First-principles data

| formula | symmetry | system | theory | remark | result |
|---|---|---|---|---|---|
| tetragonal strontium titanium trioxide | I4/mcm | Ti-site Ru, q = 0, S = 1, approximate C1 symmetry | DD-PBE0 on HSE06 geometries | some of the distortion may be the host's own | summed spin population Σρ(O) 0.57 electrons; summed spin population Σρ(Ru) 1.41 electrons; summed spin population Σρ(Sr) 0.01 electrons; summed spin population Σρ(Ti) 0.02 electrons |
| a free-standing (101) film of 8 cation layers cut from monoclinic (P21/c) Hf0.5Zr0.5O2 | - | Hf and Zr in alternate planes, with 2 H2O taken up on each face per 41 Å² cell | one-shot HSE06 on r2SCAN+rVV10 orbitals and geometries | the same calculation in r2SCAN+rVV10 missed its lab check | specific surface energy (mean of both faces, relative to the crystal and free H2O at 0 K) 0.31 J/m^2; total-energy change on adsorption per H2O added to the pristine slab (negative if stabilizing) -1.693 eV |
| BaTiO3 (perovskite, 8 f.u. cell, 6 La in place of Ba, 6 Al in place of Ti) | - | one quasi-random cell, stress-free, space group Ama2, pseudocubic axes a ≤ b ≤ c | PBEsol | not checked against measurements; includes local shifts around the defects | mean Ti polar displacement ⟨u_a⟩ 0.000 angstrom; average polar displacement of Ti along b 0.006 angstrom; average polar shift of Ti in the c direction 0.006 angstrom; ionic polarisation (point-charge model, formal valences) 0.6 μC/cm2 |
| magnesium monoxide (MgO) | - | Mg-site Tc, charge +2, spin 3/2, about Oh symmetry, nucleus: Mg with 6 O at 2.05 to 2.15 Å, 3.04 Å from the atom with the most spin, mean of 12 alike | r2SCAN on HSE06 geometries | the isotropic part lacks core polarization | isotropic hyperfine constant a(²⁵Mg) -0.62 MHz; anisotropic ²⁵Mg hyperfine coupling constant b (A∥ = a + 2b) -0.16 MHz |
| In-Ga-O in the amorphous phase (In:Ga at. ratio 1:5) | - | Ga atom (bonded to 4 O at 1.82 to 1.87 Å) (the higher in coupling of 2 such), pristine structure from quench run 3 | r2SCAN | such values missed their lab check; a learned potential made the glass | ⁷¹Ga NMR quadrupolar coupling parameter C_Q 12.4 MHz; η (EFG) 0.68 |
| O interstitial near the amorphous HfO2/amorphous SiO2 interface | - | in amorphous HfO2, 2.1 Å from interface 2, coordinated by 1 Hf and 1 Si in charge state 0 and by 2 Hf and 1 Si in charge state -2 | HISS | one site in one model; the defect moves or rebonds away from this site; its depth differs with its charge; the same calculation in HSE06 missed its lab check | (0/-2) charge transition level above the VBM of amorphous HfO2 2.40 eV |
| InAlP2 (P-4m2) with Zn on 12.5% of the In sites (1.4×10²¹ cm⁻³) | - | ordered alloy, periodic array of neutral dopants, at the undoped r2SCAN lattice, no spin-orbit coupling | r2SCAN | the same calculation in HSE06 missed its lab check | optical m* (undoped host, RBA, same hole density p) 0.694 m₀; bare plasma energy for the same number of holes in the rigid bands of the undoped host 1.64 eV |
| h-boron nitride | - | N-site C adjacent to N-site C, at the measured lattice, charge -1, spin 1/2, about C2v symmetry, nucleus: B with 3 N at 1.43 to 1.46 Å, 2.91 Å from the atom with the most spin, mean of 2 alike | HSE06 | - | ¹¹B quadrupolar coupling constant C_Q 3.68 MHz; quadrupole asymmetry parameter 0.17; local spin population from Voronoi analysis -0.002 electrons; N_p↑ − N_p↓ in the atom's PAW sphere -0.002 electrons |
| 3C-carborundum | - | C-site Mg, q = +1, S = 1/2, Mg displaced into an interstitial-vacancy-like configuration, defect density 1e20 cm⁻³, without electron-phonon scattering | HSE06 (partly with r2SCAN force constants) + T-matrix and Boltzmann transport | the same calculation in r2SCAN missed its lab check on dopants that give free carriers; the defect's scattering is probably a little low; leaves out scattering by the defect's spin or reorientation; rough, as its electronic state depends on the k-points | average phonon-defect scattering rate at 2 THz 1.7 ns⁻¹; average phonon-defect scattering rate at 3 THz 33 ns⁻¹; average phonon-defect scattering rate at 4 THz 210 ns⁻¹; average phonon-defect scattering rate at 6 THz 250 ns⁻¹; average phonon-defect scattering rate at 8 THz 210 ns⁻¹; average phonon-defect scattering rate at 12 THz 190 ns⁻¹ |
| a single Nb adatom on bare WC(0001), ending in W | - | - | rev-vdW-DF2 | the same calculation in r2SCAN+rVV10 missed its lab check on barriers | lowest hopping diffusion barrier 0.387 eV |
| N2H4* decomposition to 2 NH2* on the (211) surface of rhodium already carrying 1.7 cyclopentadienyl (Cp) groups per square nanometer | - | 1.78 nm² surface supercell | r2SCAN+rVV10//rev-vdW-DF2 | not checked against measurements; the search may have missed a lower arrangement of the layer; the slab's lower magnetic state isn't used | ΔE_rxn (species adsorbed separately) -2.38 eV |
| (01-12) CrF3 at the fivefold site | - | reaction Cr* + 3 F* + 2 Hhfac(g) → Cr vacancy + CrF(hfac)2(g) + 2 HF(g) at a top Cr atom (originally bonded to 5 F), surface unit cell of 1.27 nm² | HSE06-D3(BJ)//r2SCAN+rVV10 | r2SCAN+rVV10 missed its lab check on which materials etch; includes a rearrangement of the surface | ΔE_overall per atom removed 4.37 eV |
| bare β-Si3N4(0001) | - | Al atom (bonded to 3 N of the surface) of reacted AlMe2(OiPr) (split into Al (on N), 2 × CH3 (on Si) and C3H7O (on Si)), coverage 0.67 per nm² | r2SCAN+rVV10 | the surface is metastable, as it has a lower form; other products may be lower | shortest Al–N bond length to the surface 1.87 angstrom; d_max(Al–N_surf) 1.89 angstrom; z coordinate relative to the highest non-hydrogen atom of the slab without adsorbate -0.2 angstrom |
| SiH3Cl* ⟶ SiH2Cl* + H* on a 8.9 nm⁻² Cl-precovered, Si-terminated IrSi(011) surface (b < a < c) | - | 1.57 nm² surface supercell | harmonic transition-state theory on RPBE//rev-vdW-DF2 | the saddle has no imaginary mode on a rigid slab; any barrier to entering the layer is left out; DFT didn't follow the whole path | log10(reaction probability per collision from the gas) at 300 °C, site blocking by the layer ignored -20.3 |
| monoclinic ZrO2 | P21/c | Cl on O's site next to Sc on Zr's site, in its lowest form at each charge | HSE06 | not checked against measurements | ΔE^f (q = +2, E_F = E_v, hydrostatic, ΔV/V_0 = -1.5%) 111 meV; ΔE^f (q = +2, E_F = E_v, hydrostatic, ΔV/V_0 = +1.5%) -147 meV; change in defect formation energy at -2% biaxial strain in the (001) plane for charge state +2, with the Fermi level at the VBM 146 meV; change in defect formation energy at +2% biaxial strain in the (001) plane for charge state +2, with the Fermi level at the VBM -283 meV; formation energy change ΔE_form at the VBM for defect charge +2 (uniaxial stress ∥ [100], -1% strain) 5 meV; formation energy change ΔE_form at the VBM for defect charge +2 (uniaxial stress ∥ [100], +1% strain) -12 meV |
| monoclinic HfO2 | P21/c | Au on Hf's site, charge -3, Au relaxed off the site, like an interstitial beside a vacancy, no free-carrier scattering, averaged over directions | HSE06 (partly with r2SCAN force constants) + T-matrix and Boltzmann transport | the same calculation in r2SCAN missed its lab check on dopants that give free carriers; the defect's scattering is probably a little low; the host's anharmonic force constants fit less well than usual | lattice thermal conductivity (LTC) with 1 × 10^17 defects/cm^3 at T = 300 K 13.0 W/m-K; lattice thermal conductivity κ_L (300 K, 1e18 defects/cm³) 12.9 W/m-K; phononic thermal conductivity at 300 K with 1 × 10¹⁹ defects per cubic centimetre 12.0 W/m-K; lattice thermal conductivity κ_L (300 K, 1e20 defects/cm³) 8.24 W/m-K; lattice thermal conductivity κ_L (300 K, 1e21 defects/cm³) 3.76 W/m-K |
| amorphous In-Ga oxide (In:Ga = 3:1) | - | Ga atom (bonded to 4 O; 3.73 Å from the defect) at interstitial H (charge -1; as a hydroxyl; nearest metals In at 2.5 Å, Ga at 2.7 Å, In at 2.8 Å, In at 2.8 Å and In at 3.1 Å) | r2SCAN | such values missed their lab check; a learned potential made the glass; metals trap two of the electrons, and in HSE06 such forms are almost never as stable as charge +1 | ⁷¹Ga NMR quadrupolar coupling parameter C_Q -12.2 MHz; η (EFG) 0.36 |
| SiH4* dissociation to SiH3* + H* on the (112) face of Si-terminated tetragonal WSi2 carrying 4.8 CH3 per nm² | - | 1.24 nm² surface supercell | RPBE//rev-vdW-DF2 | the saddle is mainly another motion than the bond's breaking; it binds differently on the clean surface | ΔE_a,app (covered − clean), with gas-phase reference states 0.81 eV |
| single Hf atom on unsupported 1H-phase MoSe2 monolayer with one substitutional O at an upper-face Se site | - | - | rev-vdW-DF2 on r2SCAN+rVV10 geometries | the same calculation in r2SCAN+rVV10 missed its lab check; the highest hop lies on one face, not in the crossing | penetration transition-state energy vs. free atom -2.45 eV; energy of the penetration transition state referenced to the adatom on the pristine sheet -0.34 eV |
| reaction Mo((CH3)3CNH)((CH3)3CN)N* → Mo((CH3)3CN)N* + (CH3)3CNH* on Mo/N-terminated β-Mo2N(001) | - | - | rev-vdW-DF2 | this method puts whole depositions too far uphill; the program warned about an electronic state | ΔE_rxn (species adsorbed separately) 0.56 eV |
| F-terminated Ge(110) (one F per surface Ge atom) | - | etch step (*Ge)(*GeF)GeF2 + HCl(g) → (*Ge)GeClF2 + *GeHF (HCl breaking the Ge-Ge chain bond; once the site has reacted with 1 F2), 1.36 nm² supercell | r2SCAN+rVV10 | - | dipole change Δμ per cell along the outward surface normal (TS minus starting surface) 0.48 e Å; Hirshfeld charge on the reacting Cl atom at the transition state 0.11 e; Hirshfeld charge on the reacting H atom at the transition state 0.07 e; change Δp in the outward component of the cell's electric dipole moment from the starting surface to the final state with products adsorbed 0.21 e Å |
| In-Ga-O in the amorphous phase (In:Ga at. ratio 1:2) | - | O atom (neighbours Ga at 1.95 Å (which has 5 O), In at 2.14 Å (5 O), In at 2.23 Å (6 O)), quenched, defect-free, sample ID 5, 1 eV broadening applied, energy calibrant: measured ZnO peak | LAK with a full core hole on r2SCAN geometries | such values missed their lab check; a learned potential made the glass | O K-edge absorption threshold (taken at a cross-section of 0.25 Mb) 531.35 eV; O K-edge absorption centroid position in the 528–548 eV window 538.32 eV; O K-edge XAS peak position (1st of 3 peaks) 534.4 eV; O K-edge absorption peak energy (2nd of 3 peaks) 538.4 eV; photon energy at the 3rd of 3 O K-edge absorption maxima 545.2 eV |
| bare TiN(100) | - | surface Ti atom (bonded to 5 N, and to Cl of the adsorbate; level with the adsorbate-free surface's top heavy atom) beside reacted SiH3Cl (split into SiH3 (on N and Ti) and Cl (on Ti)), coverage 0.86 per nm² | r2SCAN ΔSCF on r2SCAN+rVV10 geometries | its lab check passed, but had no case like this; its calibration, in a metal, may not carry over; other products may be lower | BE(Ti 2p3/2) relative to the Fermi edge with single-line experimental calibration 454.92 eV |
| GeH(OH)2-SiH3 + HF2⁻ + NH4⁺ reaction (aqueous, Ge-Si cleavage, SiGe cluster model) | - | 3 additional explicit water molecules, 1 M preassociated etchant, associative pathway | ωB97M-V/SMD//B3LYP-D4 | this method missed its lab check | ΔG(separated reactants → reactant complex) at 25 °C 16.0 kJ mol⁻¹; ΔG(INT1, adduct) at 25 °C relative to separated reactants 34.4 kJ mol⁻¹; relative free energy of TS2 at 25 °C (Ge-Si cleavage, separated reactants taken as zero) 150.6 kJ mol⁻¹; G_rel of intermediate 2 after bond scission and attachment of a new group to the center (25 °C, reference: separated reactants) 139.3 kJ mol⁻¹; G(TS3, 2 H transfers) − ΣG(isolated reactants) at 25 °C 144.0 kJ mol⁻¹; Gibbs free energy change from the separated reactants to the product complex at 25 °C -30.9 kJ mol⁻¹ |
| HfO2:Be (3.12 cat%) in the monoclinic P21/c phase with compensating V_O on 1.56% of sites | - | epitaxially strained to the (111) plane of the polar phase at -2% biaxial strain, in its own lowest-energy orientation, single Hf31BeO63 SQS | r2SCAN | not checked against measurements; the monoclinic phase is strongly distorted | tr(ε^S)/3 (static, relative) 20.8; out-of-plane static dielectric constant at constant strain, long axis about 55° and twofold axis about 55° off the film normal, the normal lying in its acute angle 20.8; mean high-frequency relative permittivity 4.49; lowest principal static dielectric constant at constant strain 15.3; intermediate principal component of the static permittivity tensor (clamped) 20.3; largest principal static dielectric constant at fixed strain 26.6 |
| layered hexagonal (held flat) ZnO with Ga on 4.17% of the cation sites and compensating vacancies on 2.08% of the cation sites | - | stress-free, one quasi-random Zn45Ga2O48 cell | r2SCAN+rVV10 | not checked against measurements | energy relative to the wurtzite-type (B4) structure 92.2 meV per formula unit |
| Ge-doped InN (P63mc, 2.78% of In sites substituted, 8.9×10²⁰ cm⁻³) | - | neutral dopants in a periodic supercell, undoped r2SCAN lattice parameters, without SOC | LAK on r2SCAN geometries | not checked against measurements | doped-to-undoped band velocity ratio at the Fermi surface, corrected for supercell band folding 1; spectral weight of the unfolded band at the Fermi surface 97 %; site-projected band weight on Ge (Fermi surface) 1.1 %; projected weight of the undoped band on the atom to be replaced, at the Fermi surface 1.1 % |
| free-standing HfO2 slab (parent phase: polar orthorhombic Pca21, orientation: (100), cation layers: 6) | - | polar c axis, 1×2 surface cell (51 Å²), unpassivated, 1 Ca_Hf + 1 V_O per cell, Ca in the subsurface (second) cation layer | one-shot HSE06 on r2SCAN+rVV10 orbitals and geometries | the same calculation in r2SCAN+rVV10 missed its lab check; includes a move of the O vacancy to the surface; the doped film is only metastable with the dopants in the middle; includes a rearrangement of a face with the dopants in the middle | Ca segregation energy from the middle of the slab, negative values favourable -0.630 eV per Ca |
| OsAl | Pm-3m | unsupported (100) film with a thickness of 3.15 nm, made, 21 atomic layers thick, Al-terminated top and bottom, current in the [010] direction at 300 K, site-projected within atomic spheres | r2SCAN | - | relative contribution of atomic layer 1 from the top (aluminum) to the ballistic conductance 0.3 %; relative contribution of atomic layer 2 from the top (osmium) to the ballistic conductance 6.1 %; relative contribution of atomic layer 3 from the top (aluminum) to the ballistic conductance 0.2 %; relative contribution of atomic layer 4 from the top (osmium) to the ballistic conductance 10.3 %; relative contribution of atomic layer 5 from the top (aluminum) to the ballistic conductance 0.3 %; relative contribution of atomic layer 6 from the top (osmium) to the ballistic conductance 10.9 % |
| gold dialuminide (AuAl2) | Fm-3m | bromine trapped by the gold vacancy, Br coordination: 8 Al, incl. E_f(V_Au) vs. elemental Au, Br source: Br2 gas | RPBE on rescaled r2SCAN geometries | not checked against measurements | solution energy E_sol excluding zero-point energy 3.17 eV; solution energy E_sol with r²SCAN ZPE 3.17 eV |
| amorphous Ga-Zn oxide (Ga:Zn = 1:2) | - | O atom (neighbours Ga at 1.89 Å (which has 3 O), Ga at 1.89 Å (5 O), Zn at 1.96 Å (4 O); 3.18 Å from the defect) at an O vacancy (charge 0; the missing O was bonded to 2 Ga and 1 Zn; nearest metals Zn at 1.5 Å, Ga at 1.9 Å, Ga at 2.4 Å, Ga at 2.9 Å and Zn at 3.2 Å), 1 eV broadening, energy scale calibrated to ZnO's measured peak | r2SCAN with half a core hole | not checked against measurements; a learned potential made the glass; includes a lasting rearrangement of the glass | cross section at the 1st of 3 maxima in the O K-edge NEXAFS spectrum 1.05 Mb; peak absorption cross section at the oxygen K edge (2nd peak out of 3) 1.14 Mb; oxygen K-edge X-ray absorption cross section at peak 3 of 3 0.55 Mb |
| gaseous ZnMe2(OMe2) | - | name: (dimethyl ether)dimethylzinc | binary-encounter-Bethe (BEB) theory on Hartree-Fock orbitals with an ωB97M-V threshold | this method missed its lab check | maximum of the total ionization cross section σ_ion(E) for electron collisions 16.2 Å² |